First-principles data

We ran MACE-MPA-0 (machine-learned potential) on Y2MnRe3Al4C2 in Fmmm (remark: without LO-TO splitting) and found that its top zone-centre optical mode is 691 cm^-1.
When RbCl2 in I4/mmm is calculated with r²SCAN (remark: without LO-TO splitting), the top zone-centre optical mode is 356 cm^-1.
When Na2PbGeCl6 in R3 is calculated with MACE-MPA-0 (machine-learned potential) (remark: without LO-TO splitting), the top zone-centre optical mode is 250 cm^-1.
We ran GGA-PBEsol on SnMgF6 in Fm-3m (at a pressure of 16 GPa) (remark: without LO-TO splitting) and found that its top zone-centre optical mode is 784 cm^-1.